DFT results

Y2InAlN4 (Pm, monoclinic), neutral yttrium vacancy (site 1 of 2), 32-atom supercell, referenced to the pure elements
functional: mBEEF
remark: doubtful: it includes the strain energy of another functional's geometry
formation enthalpy: 9.43 eV